Calculated properties

compound & case & functional & remark & co-adsorption energy of both molecules before reaction (negative if bound) [eV] \\
\hline
Ge(111), with one H on each top Ge atom & etch step (*Ge)GeF3 + HF(g) + NH3(g) → *GeH + GeF4(g) + NH3(g) (HF breaking the last Ge-Ge back bond, with NH3 as the proton's relay; once the site has reacted with 2 HF), 1.25 nm² cell & rev-vdW-DF2//r²SCAN+rVV10 & not checked against measurements & -1.08 \\
silanol-terminated alpha-quartz SiO$_2$ (0001) surface, 9.7 OH nm⁻², all geminal & etch step (*O)2SiF(OH) + HF(g) + NH3(g) → (*O)SiF2(OH) + *OH + NH3(g) (HF breaking the Si-O back bond, with NH3 as the proton's relay), cell area 1.44 nm² & r²SCAN+rVV10 & not checked against measurements; a proton is already shared or passed in the adsorbed state & -1.46 \\
β-Si3N4(0001) with 6.0 NH2 and 6.0 NH per nm² & etch step (*N)2SiF2 + HF(g) + HF(g) → (*N)SiF3 + *NH + HF(g) (HF breaking the Si-N back bond, with a second HF as the proton's relay; once the site has reacted with 1 HF; the site also has a dative bond to *NH2), 1.50 nm² cell & ωB97M-V//r²SCAN+rVV10 & not checked against measurements; a proton is already shared or passed in the adsorbed state & -1.45 \\
Si(100)-(2×1):H with one H per dimer atom & etch step (*Si)2(*SiH)SiF + HF(g) + H2O(g) → (*Si)2SiF2 + *SiH2 + H2O(g) (HF breaking the Si-Si dimer bond, with H2O as the proton's relay; doped with As; As in place of a subsurface Si, two bonds from the site), in-plane cell area of 1.18 nm² & r²SCAN+rVV10 & not checked against measurements; a state is metallic, and so sensitive to the k-mesh & -0.95 \\
amorphous Si$_2$N$_2$O with 1.7 × 10¹⁴ NH$_2$/cm², 3.4 × 10¹⁴ OH/cm² and 3.4 × 10¹⁴ NH/cm² & etch step (*NH)2(*O)Si(OH) + HF(g) + HF(g) → (*NH)2(*O)SiF + HF(g) + H2O(g) (HF replacing OH, with a second HF as the proton's relay), site: Si, initial bonds: O 1.62 Å, O 1.66 Å, N 1.70 Å, N 1.73 Å, bond broken: 1.62 Å, cell area: 1.18 nm² & RPBE//r²SCAN+rVV10 & not checked against measurements; one patch of a glass that a learned potential made; one site of one small amorphous model; the surface is metastable, as it has a lower form & -0.98 \\